First-principles data

## LiGe2N3 in Cc
r2SCAN meta-GGA results
magnetic moment: 0.0 μB per atom